{"compound": "Ti2Pt3Se10", "space_group": "P-3m1", "method": "PBE+D3(BJ)", "lattice constant a [Å]": 3.675, "lattice constant c [Å]": 26.38, "density [g/cm³]": 7.917, "mean distance to the nearest neighbour [Å]": 2.535, "shortest distance from Ti to its first shell of neighbours [Å]": 2.577, "longest distance from Ti to its first shell of neighbours [Å]": 2.592}
{"compound": "ordered Mo5Ge1.5Si1.5", "space_group": "Fmm2", "system": "-2.4% axial strain in the [100] direction", "method": "DFT-PBE", "longest distance from Si to its first shell of neighbours [Å]": 2.772, "mean transverse strain [%]": 0.618}